Calculated properties

C15 Pt2Na [Fd-3m, No. 227] by r2SCAN meta-GGA -> formation energy from the elements -0.44 eV atom⁻¹
Zn2Cu15La2 [R-3m, No. 166] by r2SCAN meta-GGA -> nearest-neighbour Cu–Cu distance 2.47 angstrom, nearest-neighbour Zn–Zn distance 2.51 angstrom, La–Cu nearest-neighbor distance 3.07 angstrom
CuMgY2 [Cmcm, No. 63] by r2SCAN meta-GGA -> CIELAB lightness L* 77, CIELAB a* (+ red, − green) 2, b* coordinate in CIELAB colour space -2, CIELAB chroma C* 3
AgCuMgY [F-43m, No. 216] by r2SCAN meta-GGA -> atomic volume 19.7 Å^3/atom
Al5RhLa [P4/mmm, No. 123] by r2SCAN meta-GGA -> worst-axis ρ0λ 34.3 ×10⁻¹⁶ Ω m²
Ti4AcCa3O12 [Pm, No. 6] by r2SCAN+U -> ⟨V_Bader⟩(Ca) 11.7 Å³, ⟨V_Bader⟩(Ac) 19.0 Å³, ⟨V_Bader⟩(Ti) 6.9 Å³, ⟨V_Bader⟩(O) 12.7 Å³
LaNiAuGa2 [P4/nmm] by r2SCAN meta-GGA -> Fermi-level density of states g(EF) in the presence of SOC 0.61 per eV per atom
In4CuPdSr2 [Amm2, No. 38] by r2SCAN meta-GGA -> bare conduction-electron plasma energy Ep 4.21 eV, minimum unscreened plasma energy over polarizations 3.79 eV, lowest plasmon excitation energy 11.22 eV, localised surface plasmon Q factor (−ε1/ε2) for 633 nm light 0.09, solar absorptance αs (opaque) 39 %, luminous transmittance T_lum for a 10 nm thin film 26 %
Ga2CsH3P2O10 [P21/c, No. 14] by r2SCAN meta-GGA -> electron effective mass along [010] 0.42 m0, effective mass of electrons at an angle of 9° to the crystallographic a axis 0.48 m0, electron mass 9° off the ab-plane normal 0.58 m0
VPuCl5 [P21/m, No. 11] by HSE06 hybrid DFT -> calculated energy band gap 2.27 eV
AlMn2C [R3m, No. 160] by r2SCAN meta-GGA -> calculated energy band gap 0.00 eV
C21H15FO [C2, No. 5] by r2SCAN + SOC -> r2SCAN band gap with spin-orbit coupling 2.49 eV